Cs$_2$Zn(SO$_4$)$_2$·6H$_2$O Tutton's salt; r2SCAN meta-GGA; energy above hull (E$_{hull}$) 0.0 meV/atom; cohesive energy (E$_{coh}$) 3.86 eV per atom; crystallographic density D$_x$ 2.90 g/cm^3 [expt.: density 2.8753 g/cm³ (293 K)]
C13H13AgN2O2S (space group P-1); r2SCAN+rVV10; mean net atomic charge of Ag from Bader analysis 0.55 e; mean net atomic charge of C from Bader analysis 0.08 e; mean net atomic charge of O from Bader analysis -1.40 e; mean net atomic charge of N from Bader analysis -1.38 e; mean net atomic charge of H from Bader analysis 0.06 e; mean net atomic charge of S from Bader analysis 3.17 e
francium lithium manganese selenide (FrLiMnSe$_2$) (space group No. 119); r2SCAN+rVV10; absolute value of the spin moment μ$_S$ at the Mn site (SOC included) 4.21 Bohr magnetons
Y-Sc-Ru-Pt compound YScRuPt (space group No. 216); r2SCAN meta-GGA; occupation n_4d per Y atom 2.2; mean energy of the filled yttrium 4d states measured from the Fermi level -2.87 eV; occupation n_3d per Sc atom 1.7; mean energy of the filled scandium 3d states measured from the Fermi level -2.43 eV; occupation n_4d per Ru atom 7.6; mean energy of the filled ruthenium 4d states measured from the Fermi level -1.89 eV
ZnSnAs2 (space group R3m); r2SCAN+rVV10; mean net atomic charge of Zn from Bader analysis 0.56 e; mean net atomic charge of Sn from Bader analysis 0.78 e; mean net atomic charge of As from Bader analysis -0.67 e
HgCd(CO$_3$)$_2$ (space group No. 15); r2SCAN meta-GGA; electron effective mass m* 0.57 m₀
Ru-Rh-Al compound RuRh$_5$Al$_6$ (space group No. 71), 99Ru Mössbauer effect; r2SCAN meta-GGA; ruthenium isomer shift referenced to metallic ruthenium -0.47 mm/s; signed quadrupole coupling constant (QCC) of Ru -0.12 mm/s; principal EFG component V$_{zz}$ at the Ru site -1.49 ×10²¹ V/m²; EFG asymmetry (Ru) 0.46
BaCu$_2$SiSe$_3$S (space group No. 1); r2SCAN+rVV10; 11 component of the elastic stiffness tensor in Voigt notation 91.7 GPa; 12 component of the elastic stiffness tensor in Voigt notation 36.1 GPa; 13 component of the elastic stiffness tensor in Voigt notation 21.0 GPa; 22 component of the elastic stiffness tensor in Voigt notation 73.0 GPa; 23 component of the elastic stiffness tensor in Voigt notation 21.3 GPa; 33 component of the elastic stiffness tensor in Voigt notation 51.0 GPa